DFT results

According to DFT-r2SCAN, YTiO₃ [Pm3̄m] (lattice fixed to that of YAlO₃) has a density of states within about 0.2 eV of the Fermi level of 0.318 states/eV per atom.
At the rSCAN level, Hg₃SnSe₂Te₂ [Pmmm] shows a density of states within about 0.2 eV of the Fermi level of 0.269 states/eV per atom.
At the DFT (LDA) level, a sheet of TaSnS4 (on the lattice of TaSnSe4) shows a density of states within about 0.2 eV of the Fermi level of 0.411 states/eV per atom.
According to DFT-PBE, ordered PtGe₀.₂₅Si₀.₇₅ [Pm] has a density of states within about 0.2 eV of the Fermi level of 0.230 states/eV per atom.
According to DFT-PBEsol, Sb₂RuFeO₆ [C2/m] (pressurized to 5 GPa) has a density of states within about 0.2 eV of the Fermi level of 0.715 states/eV per atom and a spin polarisation near the Fermi level of -29.90 %.
At the DFT (LDA) level, ZnB2CSi [Pmn21] (at 3 GPa) shows a density of states within about 0.2 eV of the Fermi level of 0.130 states/eV per atom.
According to DFT-PBEsol, Ag₂InSn [P3m1] (ε_biax = -1.6% in the (0001) plane) (remark: doubtful) has a density of states within about 0.2 eV of the Fermi level of 0.372 states/eV per atom and an energy relative to the unstrained cell of 4.650 meV/atom.
At the PBE+D3(BJ) level, CdSiN2 [P-6m2] shows a density of states within about 0.2 eV of the Fermi level of 0.481 states/eV per atom and a mean Fermi velocity of 3.938 10⁵ m/s.
According to DFT-PBEsol, PtCu₂Al₃ [Fmm2] (pressurized to 4.5 GPa) has a density of states within about 0.2 eV of the Fermi level of 0.348 states/eV per atom.
According to DFT-PBE, Ga₂Cu [P4/mmm] (lattice fixed to that of Al₂Cu) has a density of states within about 0.2 eV of the Fermi level of 0.336 states/eV per atom and a mean Fermi velocity of 10.83 10⁵ m/s.
At the DFT-PBEsol level, CdSnSSe [P4/mmm] shows a density of states within about 0.2 eV of the Fermi level of 0.187 states/eV per atom and a mean Fermi velocity of 7.425 10⁵ m/s.
At the r²SCAN+rVV10 level, WTi₄C₅ [R3̄m] shows a density of states within about 0.2 eV of the Fermi level of 0.213 states/eV per atom.